Task: estimate the r²SCAN result for a neutral Al interstitial in Sc2Ga5Al (space group Pbam) (32-atom cell, from the pure elements).
Answer: formation energy 2.20 eV

Task: estimate the r²SCAN result for a (100)-oriented surface of In6PSb5 (space group C2/m, monoclinic) (d_slab = 12.9 Å).
Answer: surface energy 0.40 J/m2

Task: estimate the r²SCAN result for LaCoPbGeSi (space group Imm2, orthorhombic).
Answer: transverse speed of sound in a polycrystal 2.357 km/s and elastic Debye temperature 285.0 K

Task: estimate the rVV10 result for a sheet of MnGeCl4 (space group C2/m) (1 layer).
Answer: ionization energy 6.55 eV

Task: estimate the r²SCAN result for neutral Zr on the Zn site (8-fold site) in Y2ZrZn3 (space group P-3m1, trigonal) (cell size N_atoms = 36).
Answer: density of states within about 0.4 eV of the Fermi level 0.839 states/eV per atom

Task: estimate the HSE06 result for HfZr3In4N8 (space group I4mm) (remark: doubtful: it includes the strain energy of another functional's geometry).
Answer: formation energy -0.70 eV/atom

Q: What does HSE06 give for a (100)-oriented surface of SrMgAg5 (space group I-4m2, tetragonal) (d_slab = 10.8 Å)?
A: The work function is 3.76 eV.

Task: estimate the r²SCAN result for ordered VMo0.5W0.5O5 (space group P-4, tetragonal) (remark: doubtful: it includes the strain energy of another functional's geometry).
Answer: formation energy -2.37 eV/atom

Task: estimate the MACE-MPA-0 (machine-learned potential) result for a (010)-oriented surface of HfSnGe2O8 (space group Imm2, orthorhombic) (d_slab = 9.9 Å).
Answer: surface energy 0.89 J/m2

Task: estimate the HSE06 result for a Ga substitutional on Sn in Y4CSn2 (space group I4/mmm, tetragonal) (1-in-10 replacement).
Answer: substitution energy 1.14 eV

Task: estimate the r²SCAN result for a (10-10)-oriented surface of LaIrSn (space group P-62m, hexagonal) (d_slab = 19.3 Å).
Answer: mean distance to the nearest neighbour 2.874 Å, distance between the film's outermost nuclei 18.11 Å and shortest distance between two atoms 2.693 Å

Q: What does r2SCAN+SOC give for a neutral Nb vacancy (site 1 of 3) in ordered HfTa0.5Nb1.5N3 (space group P3m1, trigonal) (cell size N_atoms = 48)?
A: The density of states within about 0.4 eV of the Fermi level is 0.273 states/eV per atom.

Q: What does PBEsol give for CdIn2GeAs4 (space group I-42m, tetragonal) (remark: without LO-TO splitting)?
A: The highest zone-center phonon frequency is 254 cm-1.

Q: What does PBEsol give for Cu substituting for Co in CrIrCo2 (space group Cmcm) (1 in 16)?
A: The spin polarisation near the Fermi level is -3.33 %.

Task: estimate the HSE06 result for a (100)-oriented surface of InAsO4 (space group I4_1/amd, tetragonal) (d_slab = 10.3 Å).
Answer: mean distance to the nearest neighbour 1.777 Å, distance between the film's outermost nuclei 9.376 Å and shortest distance between two atoms 1.678 Å

Q: What does r2SCAN+D3(BJ)-ATM give for a neutral Ge vacancy (8-fold site) in Zr5Ge4 (space group P6_3/mcm, hexagonal) (Zr-rich limit, 36-atom supercell)?
A: The formation energy is -0.89 eV.